| Crystal | Symmetry | Method | r2SCAN resistivity of a square wire of width 8 nm at 300 K [uOhm cm] |
|---|---|---|---|
| CuSiP2 | I-42d | DFT-r2SCAN | 55.7 |
| Al4ZnNi2La | Immm, #71 | DFT-r2SCAN | 27.2 |
| InPd3 | P63/mmc, #194 | DFT-r2SCAN | 25.8 |
| PrPd6Si4 | P-6m2 | DFT-r2SCAN | 32.0 |
| Au4BaCs | P6/mmm, #191 | DFT-r2SCAN | 32.3 |
| BeHf2SiTe | P-6m2, #187 | DFT-r2SCAN | 51.2 |
| RbPdPb | P21/m | DFT-r2SCAN | 51.5 |
| IrBa2H4 | I4/mmm, #139 | DFT-r2SCAN | 39.3 |
| MgLa2Si2Te2 | P-3m1, #164 | DFT-r2SCAN | 42.2 |
| WNaO3 | Im-3, #204 | DFT-r2SCAN | 16.2 |
| Th3Si4 | Immm, #71 | DFT-r2SCAN | 32.0 |
| Ga3Zr2 | Fdd2, #43 | DFT-r2SCAN | 40.6 |